r2SCAN on r2SCAN+rVV10 geometries predicts that the reaction Si-O + HF → Si-F + H-O of one molecule with one Si-O bond in densified glassy SiO₂ (for one 1.65 Å Si–O bond chosen for its low-energy transition state, attacked Si coordinated by 4 O, leaving O by 2 Si, Si–O–Si angle 124°) (remark: barely checked against measurements; the glass is a bond-switching model; probably about 0.2 eV too low, to judge by coupled cluster on molecules) has a transition-state energy (relative to the free gas and the empty glass) of 0.49 eV and an activation barrier (from the molecule's lowest state beside the bond) of 0.40 eV.
optB88-vdW//r2SCAN+rVV10 predicts that the reaction N-[C2H6ClSi]* + HfCl4 → N-HfCl3* + [C2H6ClSi]Cl at a full inhibitor layer of dichlorodimethylsilane (bound by SiMe2Cl2 + H* → SiC2H6Cl* + HCl; 2.6 per nm²) on amorphous Si3N4 with 4.3 NH2 and 4.3 NH per nm² (1.16 nm² cell) (remark: not checked against measurements; a higher saddle may lie on the way; its edge-sharing tetrahedra may be unusually reactive; one patch of a glass that a learned potential made; the slab has a lower form) has a transition-state energy (relative to the separated reactants) of 2.45 eV and an activation barrier (from the adsorbed state) of 3.18 eV.
ωB97M-V//r2SCAN+rVV10 gives the reaction [C4H9O3P]H* + HfI4 → [C4H9O3P]HfI3* + HI at a full inhibitor layer of butylphosphonic acid (bound by BuPO3H2 + OH* → PC4H10O3* + H2O; 3.3 per nm²), less one molecule per cell, on OH-terminated amorphous HfO₂ (6.7 OH nm⁻²) (surface cell area 1.19 nm²) (remark: not checked against measurements; one patch of a glass that a learned potential made) a transition-state energy (relative to the separated reactants) of -0.89 eV, an activation barrier (from the adsorbed state) of 0.98 eV, a reaction energy (from the separated reactants to the adsorbed products) of -2.22 eV and a reaction energy (from the separated reactants to the separated products) of -1.62 eV.
r2SCAN+rVV10 gives the reaction Mo(PhEt)2 → C16H19Mo* + H* (by C-H scission; Mo(PhEt)2 = bis(ethylbenzene)molybdenum) at a full inhibitor layer of bis(dimethylamino)dimethylsilane (bound by SiMe2(NMe2)2 → SiC4H12N* + C2H6N*; 1.3 per nm²) on W (110), bare (surface cell area 1.48 nm²) (remark: not checked against measurements; a structure isn't fully relaxed; the inhibitors move aside, over an unknown barrier) a transition-state energy (relative to the separated reactants) of 0.55 eV, a shift of the transition-state energy by the inhibitor (inhibited less uninhibited surface, each at its best site) of 4.46 eV and a reaction energy (from the separated reactants to the adsorbed products) of -0.92 eV.
rev-vdW-DF2//r2SCAN+rVV10 gives the reaction O-[C3H9Si]* + MoO2Cl2 → O-MoOCl2(O[C3H9Si])* at a full inhibitor layer of chlorotrimethylsilane (bound by SiMe3Cl + H* → SiC3H9* + HCl; 2.7 per nm²) on amorphous Al2O3 with 7.2 OH per nm² (1.11 nm² cell) (remark: not checked against measurements; one patch of a glass that a learned potential made; the slab has a lower form) a transition-state energy (relative to the separated reactants) of 0.95 eV, an activation barrier (from the adsorbed state) of 1.41 eV and a reaction energy (from the separated reactants to the adsorbed products) of -0.30 eV.
r2SCAN+rVV10 predicts that the reaction [C6H17N2Si]* + Hf(MeCp)2Me(OMe) → Me* + [C6H17N2Si]Hf(MeCp)2(OMe)* (Hf(MeCp)2Me(OMe) = methoxo(methyl)bis(methylcyclopentadienyl)hafnium) at a full inhibitor layer of bis(dimethylamino)dimethylsilane (bound by SiMe2(NMe2)2 → SiC6H17N2* + ½ H2; 1.9 per nm²) on Ru (0001), bare (surface cell area 1.57 nm²) (remark: not checked against measurements; an unconfirmed saddle) has a transition-state energy (relative to the separated reactants) of 1.16 eV and an activation barrier (from the adsorbed state) of 1.98 eV.
rev-vdW-DF2//r2SCAN+rVV10 gives the reaction [C5H7O2]* + Ru(EtCp)(dmpd) → dmpd* + [C5H7O2]Ru(EtCp)* (Ru(EtCp)(dmpd) = (2,4-dimethylpentadienyl)(ethylcyclopentadienyl)ruthenium) at a full inhibitor layer of acetylacetone (enol) (bound by Hacac → C5H7O2* + ½ H2; 3.4 per nm²), less one molecule per cell, on pristine TiN(100) (surface cell area 1.78 nm²) (remark: not checked against measurements; a structure isn't fully relaxed; from a constrained structure, not a true saddle) a transition-state energy (relative to the separated reactants) of 4.99 eV.
optB88-vdW//r2SCAN+rVV10 gives the reaction Mo(cht)(CO)3 → Mo(cht)(CO)2* + CO* (Mo(cht)(CO)3 = tricarbonyl(cycloheptatriene)molybdenum) at a full inhibitor layer of trimethoxy(propyl)silane (bound by Si(nPr)(OMe)3 → SiC5H13O2* + CH2O* + ½ H2; 2.0 per nm²), less one molecule per cell, on Mo (110), bare (surface cell area 1.54 nm²) (remark: not checked against measurements; a spectator ligand has slipped on or left its metal; an unconfirmed saddle; the inhibitors move aside, over an unknown barrier) a transition-state energy (relative to the separated reactants) of -5.25 eV and a shift of the transition-state energy by the inhibitor (inhibited less uninhibited surface, each at its best site) of -0.60 eV.